We ran HSE06 on Ag2SrSiF8 (#10) and found that its computed electronic band gap is 4.1 eV. When CsHgIrF6 (P312) is calculated with HSE06, the computed electronic band gap is 2.2 eV. We ran HSE06 on PbTlNa2Cl6 (#146) and found that its computed electronic band gap is 0.8 eV. We ran HSE06 on Ti2MnNiLi2O8 (#12) and found that its computed electronic band gap is 2.7 eV. When RuCa2K3O6 (#12) is calculated with HSE06, the computed electronic band gap is 3.1 eV. We ran r2SCAN on CuHoCaSe3 (#63) (remark: 4f levels left out) and found that its computed electronic band gap is 1.3 eV. When CoGdSrO4 (#107) is calculated with HSE06, the computed electronic band gap is 3.1 eV. We ran r2SCAN on TcFrF8 (#129) and found that its computed electronic band gap is 1.2 eV. When NpCeRb2N4 (#10) is calculated with HSE06, the computed electronic band gap is 2.2 eV. We ran HSE06 on U3K2N6 (#12) and found that its computed electronic band gap is 2.6 eV. When LiHSO4 (#14) is calculated with HSE06, the computed electronic band gap is 8.2 eV. We ran r2SCAN+U on Rb3CoF6 (P-1) and found that its computed electronic band gap is 2.6 eV. We ran r2SCAN+U on Ni2ZnK3F9 (#164) and found that its computed electronic band gap is 5.2 eV. We ran r2SCAN on NiYP (#194) and found that its computed electronic band gap is 0.0 eV. We ran HSE06 on Cr7Se8 (#12) and found that its computed electronic band gap is 0.0 eV. We ran r2SCAN on Zr2TeSe2 (#15) and found that its computed electronic band gap is 0.0 eV. When C20H15I2NO (#2) is calculated with r2SCAN+rVV10, the computed electronic band gap is 3.8 eV. When Ga2SrSi2O8 (#15) is calculated with HSE06, the computed electronic band gap is 5.9 eV. When Ag3MnP2O8 (#2) is calculated with r2SCAN+U, the computed electronic band gap is 1.2 eV. We ran HSE06 on BiInTe2 (R-3m) and found that its computed electronic band gap is 0.0 eV. We ran HSE06 on IrSm3O7 (#6) (remark: 4f levels left out) and found that its computed electronic band gap is 1.5 eV. We ran HSE06 on Y6O5F8 (P21/c) and found that its computed electronic band gap is 6.8 eV. We ran r2SCAN on AuSc2 (#189) and found that its computed electronic band gap is 0.0 eV. We ran HSE06 on C10H12S4 (P-1) and found that its computed electronic band gap is 2.4 eV.